- LiTiTe2 (P-3m1): DFT (PBEsol) softest optical mode frequency at q = 0 (negative if unstable) 107.5 1/cm
- Pt2Cu5Ag (I4/mmm): DFT (PBEsol) polycrystalline transverse sound velocity 2.131 km/s, Θ<sub>D</sub> (elastic) 303.8 K
- Al2 Mg1 O6 Sn1 (R3, No. 146): PBE0-1/3 calculated electronic band gap 6.74 eV
- Ba2 Ir2 Zn1 (R-3m, No. 166): DFT (PBEsol) formation enthalpy -0.18 eV per atom
- Al2 Cd1 S4 (R-3m, No. 166), fixed MgAl<sub>2</sub>S<sub>4</sub> cell: vdW-DF3-opt2 softest optical mode frequency at q = 0 (negative if unstable) 42.34 1/cm
- Cu1 Mn2 O6 Sn1 (R3, No. 146): DFT (PBEsol) (remark: without LO-TO splitting) highest-frequency Γ mode without LO–TO splitting 575 1/cm
- Li2GeSe2Te (Imm2), +3% biaxial strain in the (001) plane: DFT (PBEsol) calculated electronic band gap 0.81 eV
- Br1 Cl2 Cs2 I3 Pb2 (Amm2, No. 38): DFT (r2SCAN) (remark: doubtful: two programs disagree under PBEsol) static refractive index n(0) averaged over directions 2.096